DFT results

According to HSE06 on r2SCAN geometries, an O atom (bonded to 4 In at 2.14 to 2.27 Å) in amorphous InGaZnO$_4$ generated with a cooling rate of 3 K/ps (defect-free quenched configuration #1) (remark: such values missed their lab check; a learned potential made the glass; the sign means little, as η is near 1) has a ¹⁷O quadrupolar coupling constant C_Q of -2.66 MHz. According to HSE06 on r2SCAN geometries, an O atom (bonded to 3 Ga at 1.83 to 1.98 Å) (the higher in coupling of 2 such) in amorphous Ga2O3 (defect-free, quenched sample 1) (remark: such values missed their lab check; a learned potential made the glass) has a ¹⁷O quadrupolar coupling constant C_Q of 6.14 MHz. At the LAK on r2SCAN geometries level, an O atom (bonded to 2 In and 1 Ga; 3.50 Å from the defect) at interstitial H (charge +1; as a hydroxyl; nearest metals In at 2.5 Å, In at 2.6 Å, In at 2.8 Å, Ga at 3.1 Å and In at 3.1 Å) in amorphous 4:1:1 indium-gallium-zinc oxide (remark: such values missed their lab check; a learned potential made the glass) shows a ¹⁷O quadrupolar coupling constant C_Q of 4.40 MHz. According to HSE06 on r2SCAN geometries, an O atom (bonded to 2 In and 1 Ga; 3.44 Å from the defect) at interstitial H (charge -1; as a hydroxyl; nearest metals Zn at 2.4 Å, Zn at 2.4 Å, Zn at 2.6 Å, In at 2.9 Å and In at 3.0 Å) in amorphous 2:1:2 indium-gallium-zinc oxide (remark: such values missed their lab check; a learned potential made the glass; it may ionize in a larger cell; metals trap two of the electrons, and in HSE06 such forms are almost never as stable as charge +1; includes a lasting rearrangement of the glass) has a ¹⁷O quadrupolar coupling constant C_Q of 6.09 MHz. At the HSE06 on r2SCAN geometries level, an O atom (neighbours Zn at 1.93 Å (which has 4 O), Zn at 1.95 Å (4 O), Zn at 2.01 Å (5 O), In at 2.45 Å (4 O); 3.71 Å from the defect) at an O vacancy holding one H (charge -1; as H on metal; the missing O was bonded to 1 In, 1 Ga and 2 Zn; nearest metals Ga at 1.9 Å, Zn at 2.0 Å, Zn at 2.3 Å, In at 2.9 Å and Zn at 3.5 Å) in amorphous 1:3:6 indium-gallium-zinc oxide (remark: such values missed their lab check; a learned potential made the glass; it may ionize in a larger cell; metals trap two of the electrons, and in HSE06 such forms are almost never as stable as charge +1) shows a ¹⁷O quadrupolar coupling constant C_Q of -2.93 MHz and a quadrupolar asymmetry parameter η$_Q$ of 0.54. At the r2SCAN level, an O atom (bonded to 2 In and 1 Zn; to 3 In and 1 Zn without the defect; 2.61 Å from the defect) at an O vacancy holding two H (charge 0; as two H on metals; the missing O was bonded to 2 In and 1 Ga; nearest metals Ga at 1.8 Å, In at 2.1 Å, In at 2.4 Å, Ga at 3.4 Å and Zn at 3.5 Å) in amorphous 3:1:2 indium-gallium-zinc oxide (remark: such values missed their lab check; a learned potential made the glass) shows a ¹⁷O quadrupolar coupling constant C_Q of 4.84 MHz and a quadrupolar asymmetry parameter η$_Q$ of 0.21. According to HSE06 on r2SCAN geometries, an O atom (bonded to 1 In, 1 Ga and 2 Zn; 3.71 Å from the defect) at an O vacancy (charge 0; the missing O was bonded to 2 In and 2 Zn; nearest metals In at 1.6 Å, Zn at 1.8 Å, Zn at 2.1 Å, In at 2.3 Å and Ga at 3.7 Å) in amorphous 5:1:6 indium-gallium-zinc oxide (remark: such values missed their lab check; a learned potential made the glass) has a ¹⁷O quadrupolar coupling constant C_Q of 3.69 MHz. According to HSE06 on r2SCAN geometries, an O atom (bonded to 3 In; 3.00 Å from the defect) (the higher in coupling of 2 such) at interstitial H (charge -1; as H on metal; nearest metals In at 1.8 Å, Ga at 2.7 Å, In at 2.9 Å, Ga at 3.3 Å and Ga at 3.7 Å) in amorphous 2:2:1 indium-gallium-zinc oxide (remark: such values missed their lab check; a learned potential made the glass; usually not the lowest form at this charge; includes a lasting rearrangement of the glass) has a ¹⁷O quadrupolar coupling constant C_Q of 6.07 MHz. At the HSE06 on r2SCAN geometries level, an O atom (bonded to 1 In and 2 Ga; 2.95 Å from the defect) at interstitial H (charge -1; as H on metal; nearest metals Ga at 1.6 Å, Ga at 2.9 Å, Ga at 3.1 Å, In at 3.2 Å and In at 3.2 Å) in amorphous In-Ga-Zn oxide (In:Ga:Zn = 1:4:1) (remark: such values missed their lab check; a learned potential made the glass; usually not the lowest form at this charge; includes a lasting rearrangement of the glass) shows a ¹⁷O quadrupolar coupling constant C_Q of 6.40 MHz. According to LAK on r2SCAN geometries, an O atom (bonded to 3 In and 1 Zn; 3.53 Å from the defect) at an O vacancy holding one H (charge +1; as H on metal; the missing O was bonded to 1 In, 1 Ga and 2 Zn; nearest metals Zn at 2.0 Å, Zn at 2.0 Å, In at 2.2 Å, Ga at 2.5 Å and Zn at 3.4 Å) in amorphous 1:1:2 indium-gallium-zinc oxide (remark: such values missed their lab check; a learned potential made the glass) has a ¹⁷O quadrupolar coupling constant C_Q of -1.69 MHz. According to LAK on r2SCAN geometries, an O atom (bonded to 2 In, 1 Ga and 1 Zn; 3.55 Å from the defect) at interstitial H (charge +1; as a hydroxyl; nearest metals Zn at 2.4 Å, In at 2.5 Å, Zn at 2.6 Å, In at 2.7 Å and Ga at 3.0 Å) in amorphous 4:2:3 indium-gallium-zinc oxide (remark: such values missed their lab check; a learned potential made the glass) has a ¹⁷O quadrupolar coupling constant C_Q of 2.29 MHz. According to HSE06 on r2SCAN geometries, an O atom (bonded to 1 In and 2 Ga; 3.66 Å from the defect) at an O vacancy holding one H (charge -1; as H on metal; the missing O was bonded to 1 In, 1 Ga and 1 Zn; nearest metals In at 2.2 Å, In at 2.6 Å, Ga at 3.3 Å, Zn at 3.6 Å and Ga at 3.8 Å) in amorphous 2:1:1 indium-gallium-zinc oxide (remark: such values missed their lab check; a learned potential made the glass; it may ionize in a larger cell; metals trap two of the electrons, and in HSE06 such forms are almost never as stable as charge +1; includes a lasting rearrangement of the glass) has a ¹⁷O quadrupolar coupling constant C_Q of 5.73 MHz.